DFT results

Within MACE-MPA-0 (machine-learned potential), Co3Fe2Pt [P3m1, no. 156] is found to have a bulk modulus B of 186 GPa.

Within DFT-r2SCAN, TlAuSe [Cmcm] is found to have a theoretical direct band gap of 0.780 eV.

Within PET-OMat-S (machine-learned potential), thortveitite-type manganese pyrovanadate ((001) plane strained biaxially by -2.4%) is found to have a lowest q = 0 optical phonon frequency ν_opt (minus sign if imaginary) of 93.44 cm⁻¹.

Within HISS, Ti6IrBi [Pm-3, no. 200] (at 3 GPa) is found to have a density of states within about 0.2 eV of the Fermi energy of 0.270 states/eV per atom.

In3Al3P2As4 [P3m1] was studied in SevenNet-l3i5 (machine-learned potential), where its G_Hill equals 29.19 GPa, its Young's modulus E in the Hill approximation equals 75.07 GPa, its second-order elastic constant C11 equals 100.8 GPa, its second-order elastic constant C12 equals 37.88 GPa, its second-order elastic constant C13 equals 33.57 GPa and its second-order elastic constant C33 equals 114.9 GPa.

TaTi3P2 [I4mm, no. 107] was studied in DFT-r2SCAN (remark: doubtful: the average over energy may be far from the value at the Fermi level itself, and can even change the other way), where its density of states within about 0.2 eV of the Fermi energy equals 0.534 states/eV per atom.

BaLaTe2F [P4/nmm, no. 129] was studied in PET-MAD-S 1.6+D3(BJ) (machine-learned potential), where its formation energy per atom equals -2.63 eV per atom.

Within SevenNet-l3i5 (machine-learned potential), Ir3Pb7 [Im-3m, no. 229] is found to have a G_Hill of 16.53 GPa, a Young's modulus E in the Hill approximation of 46.25 GPa, a second-order elastic constant C11 of 98.87 GPa, a second-order elastic constant C12 of 64.73 GPa, a second-order elastic constant C44 of 16.18 GPa and a Poisson's ratio ν_H in the Hill approximation of 0.399.

Ge2H4O2SSe [Pc, no. 7] was studied in r2SCAN+rVV10, where its atomic volume equals 14.3 Å³/atom.

HfMn3Zn8 [P3m1, no. 156] was studied in DFT-PBEsol, where its density of states within about 0.4 eV of the Fermi energy equals 0.629 states/eV per atom, its spin polarization ratio near the Fermi energy equals -61.27 % and its highest spin magnetic moment among all atomic sites equals 3.592 Bohr magnetons.

Within evGW0@r2SCAN, MgHg3S4 [R3m, no. 160] is found to have a theoretical E_gap of 0.82 eV.

CuInSnSe4 [Imma, no. 74] was studied in MACE-MPA-0 (machine-learned potential), where its G_Hill equals 20.55 GPa, its Young's modulus E in the Hill approximation equals 54.55 GPa, its Poisson's ratio ν_H in the Hill approximation equals 0.327, its polycrystalline longitudinal sound velocity equals 3.694 km/s, its transverse sound velocity v_t of the polycrystalline aggregate equals 1.872 km/s and its Debye temperature Θ_D from the average sound velocity equals 214.3 K.